First-principles data

Calculations on Zn₂SiGeSe₆ (space group R3) with r2SCAN+rVV10 (remark: doubtful: it includes the strain energy of another functional's geometry) yield an energy of mixing from ZnGeSe3 and ZnSiSe3 in the R-3 structure of 0.812 meV/atom.